DFT results

Task: estimate the LDA result for hexagonal ZrO (P-62m, No. 189) (face: (1 0 1)).
Answer: surface energy γ of the (101) face with its energetically favored termination 1.92 J m⁻² and work function of the most stable (101) termination 3.44 eV